* O(2×2)/Ru(0001) surface with hcp-site O at 1/4 ML coverage, F atom (bonded to 2 Ru of the surface) of reacted hexafluorobutadiene (split into F (on Ru) and C4F5 (on O and Ru)), adsorption density 0.99 nm⁻²: r2SCAN+rVV10 (remark: other products may be lower) shortest F–Ru bond length to the surface 2.12 Å, longest F–Ru(surf) bond length 2.15 Å, z − z(top heavy atom of the adsorbate-free surface) 0.6 Å
* amorphous In-Ga-Zn oxide (In:Ga:Zn = 3:1:2), Zn atom (neighbours O at 1.92, 1.97, 2.00 and 2.05 Å; H at 1.73 Å; nearest metal In at 2.93 Å; 1.73 Å from the defect) at interstitial H (charge 0; as H on metal; nearest metals Zn at 1.7 Å, In at 1.9 Å, In at 2.8 Å, Zn at 2.9 Å and Zn at 3.0 Å): HSE06 on r2SCAN geometries (remark: a learned potential made the glass; the structure isn't a minimum in HSE06; this form is never the stable one in HSE06) l = 0 component of the spin population in the atom's PAW augmentation sphere -0.016 electrons, p-orbital spin population in the atom's PAW sphere -0.011 electrons, d contribution to the atomic spin moment inside the PAW sphere 0.083 electrons
* gaseous NbMe2, name: dimethylniobium: ωB97M-V//ωB97X-D3(BJ) (remark: not checked against measurements; a ground state's spin is unsure) adiabatic electron affinity Eea 0.58 eV, E(neutral) − E(anion) at the anion's equilibrium geometry 0.71 eV
* bare α-quartz SiO2(0001), closed by siloxane bridges, band of the antisymmetric deformation of CH3 bonded to N (mixed with the antisymmetric deformation of CH3 bonded to C; scissor of CH2 bonded to C and N; 8 modes per cell) at the reacting site after the step Hf(NEtMe)4 → Hf(NEtMe)3* + NEtMe*, A_cell = 1.4 nm²: r2SCAN+rVV10 (remark: such values missed their lab check in r2SCAN+rVV10; the product may have lower forms) mean harmonic wavenumber weighted by IR intensity 1496 cm⁻¹, harmonic wavenumber with deuterium substituted for hydrogen 1073 cm⁻¹
* oxygen interstitial (O_i) in low-density amorphous InGaZnO4, density 4.75 g/cc, at a site where it rests at charge 0 as a peroxide ion, with O bonded to Ga at 1.84 Å, and O bonded to Zn at 1.90 Å, In at 2.18 Å, Fermi level at the conduction band minimum, against ½O2: HISS (remark: a learned potential made the glass; not checked against measurements, and a related check on crystals missed; a single hole may be bound too weakly; one site in one model) defect formation energy E^f[X^q] for q = -1 -0.21 eV
* a-Al2O3 (7.2 OH/nm²), reaction Hf(OiPr)4 → Hf(OiPr)3* + OiPr* (Hf(OiPr)4 = tetraisopropoxohafnium), slab cell with a surface area of 2.22 nm²: r2SCAN+rVV10 (remark: an unconfirmed saddle; one patch of a glass that a learned potential made; other bonds change too; the saddle may be that of another motion; the slab has a lower form) dTS(Hf–O) of the bond formed in the reaction 2.31 Å, dTS(O–Al) of the bond formed in the reaction 1.82 Å, Hf–O separation at the saddle point for the bond that breaks 2.45 Å, lower bound on ν_imag of the transition state 40 cm⁻¹
* gaseous Ni(CO)(N2), name: carbonyl(dinitrogen)nickel: binary-encounter-Bethe (BEB) theory on Hartree-Fock orbitals with an ωB97M-V threshold (remark: not checked against measurements; its ionization threshold is unsure; Hartree-Fock's electronic state may differ from DFT's) peak total electron-impact ionisation cross-section 8.80 Å², position of the maximum in the electron ionisation cross-section 110 eV
* amorphous In-Ga-Zn oxide (In:Ga:Zn = 1:1:2), In atom (bonded to 5 O; 2.76 Å from the defect) at interstitial H (charge +1; as a hydroxyl; nearest metals Zn at 2.2 Å, Zn at 2.5 Å, In at 2.6 Å, In at 2.8 Å and In at 2.8 Å): HSE06 on r2SCAN geometries (remark: such values missed their lab check, which had only other elements; a learned potential made the glass) ¹¹⁵In nuclear quadrupole coupling constant (C_Q) -233 MHz
* amorphous gallium zinc oxide with an atomic Ga:Zn ratio of 1:2, O atom (bonded to 1 Ga and 3 Zn; 3.25 Å from the defect) at interstitial H (charge +1; as a hydroxyl; nearest metals Ga at 2.4 Å, Zn at 2.5 Å, Zn at 2.6 Å, Ga at 2.8 Å and Zn at 3.1 Å): HSE06 on r2SCAN geometries (remark: such values missed their lab check; a learned potential made the glass) oxygen-17 quadrupolar coupling C_Q 2.51 MHz
* amorphous HfO2 with 6.7 F/nm², ligand transfer F* + NbCl5 → Cl* + NbFCl4, which hands Cl to a top Hf atom (originally bonded to 5 F and 1 O), A = 1.19 nm² per surface cell: r2SCAN+rVV10 (remark: one patch of a glass that a learned potential made; the surface is metastable, as it has a lower form) r(Cl-Hf) at the TS, bond formed 2.55 Å, r(Nb-F) at the TS, bond formed 2.06 Å, interatomic Nb-Cl distance in the activated complex (bond cleaved by the reaction) 3.11 Å, F-Hf interatomic distance at the saddle point, shorter of two bonds the reaction breaks 2.22 Å, F-Hf distance at the transition state, a bond that the reaction breaks, longer of two 2.31 Å, minimum possible magnitude of the TS imaginary frequency 65 cm⁻¹
* (Ca, Zr)-codoped w-AlN with Ca on 16.7% and Zr on 16.7% of cation sites, (0001) thin film under -1% biaxial strain, one quasirandom Al32Ca8Zr8N48 supercell, monodomain state: DFT-PBEsol (remark: the same calculation in r2SCAN+rVV10 missed its lab check) d33,f (clamped film, out-of-plane) 7.67 pm/V
* monoclinic ZrO2 in P21/c, no. 14, C substitutional on O, at the 4e position, surrounded by 3 zirconium and 1 oxygen atoms averaging 2.21 Å away: DFT-HSE06 (remark: the host's gap may be too narrow) trap level Et − Ev (4+/3+) 2.62 eV, trap depth Ec − Et (4+/3+) 2.65 eV, trap level Et − Ev (−/2−) 3.34 eV, trap depth Ec − Et (−/2−) 1.93 eV
* wurtzite ZnO, Li in an interstitial position: DFT-HSE06 dNN(Li–O) at q = +1 1.91 Å
* missing oxygen atom in amorphous In-Zn oxide with an In-to-Zn atomic ratio of 1:5, sample #1, 150 atoms: r2SCAN + transition-state theory (remark: a learned potential made the glass; not checked against measurements; corrected for the glass's own relaxation) lg(D / cm² s⁻¹) at 100 °C for q = +2 -14.7, lg(D / cm² s⁻¹) at 200 °C for q = +2 -11.7, lg(D / cm² s⁻¹) at 300 °C for q = +2 -9.7, lg(D / cm² s⁻¹) at 400 °C for q = +2 -8.4
* the gas-phase dissociative ionization e⁻ + CF3CH=CHCF3 → CF3CHCHCF2⁺ + F + 2 e⁻, parent molecule: (E)-1,1,1,4,4,4-hexafluoro-2-butene: CCSD(T)//ωB97X-D3(BJ) thermochemical reaction threshold ΔE(0 K) 13.14 eV
* OsAl in Pm-3m, Cl on Os's site: LAK + defect scattering theory (remark: not checked against measurements; spin-orbit coupling would change it) dilute-limit defect resistivity per at.% 12.5 μΩ cm per at.%
* HfO2 in the polar orthorhombic Pca2_1 structure with La replacing 6.25% and Sc replacing 6.25% of the cations, charge-balanced by vacancies on 3.12% of the O sites, stress-free, one Hf28La2Sc2O62 SQS, most favourable unconstrained ferroelectric reversal path identified in a cell of 32 f.u.: HSE06 on r2SCAN+rVV10 geometries (remark: not checked against measurements) polarization reversal barrier 45.6 meV per formula unit
* gas-phase dissociative ionization e⁻ + SeMe(iPr) → SeMe⁺ + iPr + 2 e⁻: B2GP-PLYP-D3(BJ)//ωB97X-D3(BJ) (remark: not checked against measurements) thermochemical reaction threshold ΔE(0 K) 11.28 eV
* Ga + Te system (two neutral atoms in free space), lowest unrestricted SCF solution located: scalar-relativistic r2SCAN S² expectation value at an internuclear distance of 0.3 Å 0.75, S² expectation value at an internuclear distance of 0.35 Å 0.75, S² expectation value at an internuclear distance of 0.45 Å 3.76, S² expectation value at an internuclear distance of 0.5 Å 3.75, S² expectation value at an internuclear distance of 0.6 Å 0.84, S² expectation value at an internuclear distance of 0.7 Å 0.76
* first intermediate in the aqueous cleavage of the Si-N bond of Si(NH2)2F-NHSiH3 (a cluster model of silicon nitride) by acid hydrolysis with H3O⁺, 1 further explicit water, etchant at 1 mol/L, associative path; at this point: adduct: B3LYP-D4/C-PCM length of the Si–N bond to the leaving group 1.717 Å, length of the new Si-O bond 1.903 Å, new bond–leaving group bond angle 89 °
* gas-phase oxidative addition Pt(CH3)2(cod) + CH3OH → PtH(CH3O)(CH3)2(cod), cod: 1,5-cyclooctadiene: PBE0-D3(BJ)//ωB97X-D3(BJ) (remark: the same calculation in ωB97M-V missed its lab check on transition metals' reaction enthalpies; the path may end in a higher isomer of the product) ΔH of reaction at 298 K 102.1 kJ mol⁻¹
* gaseous CrOF4, name: tetrafluorooxochromium: ωB97X-D3(BJ) vibrational zero-point energy 0.391 eV, smallest harmonic wavenumber 111 cm⁻¹, maximum harmonic wavenumber ν̃_max 1238 cm⁻¹
* amorphous Al2O3 on amorphous InGaZnO4, O atom (bonded to 1 H at 0.98 Å, 1 Ga at 1.88 Å and 1 Zn at 2.02 Å; bonded to the added H; 2.2 Å into the amorphous InGaZnO4 from the interface) at Si on Ga's site with added H (charge +2; 2.2 Å into the amorphous InGaZnO4 from the interface) in a stack: DFT-HSE06 (remark: one small model of the interface; includes a wider rearrangement of the stack) ground-state O partial charge from intrinsic atomic orbitals -0.87 e
* N + Ar system (two neutral atoms in free space), lowest electronic state found, relative to the separated-atom limit: scalar-relativistic Hartree-Fock (remark: not checked against measurements) potential energy of interaction with the atoms 0.1 Å apart 9435.1 eV, potential energy of interaction with the atoms 0.125 Å apart 6637.8 eV, potential energy of interaction with the atoms 0.15 Å apart 4916.7 eV, potential energy of interaction with the atoms 0.2 Å apart 2947.6 eV, potential energy of interaction with the atoms 0.25 Å apart 1877.5 eV, potential energy of interaction with the atoms 0.3 Å apart 1248.1 eV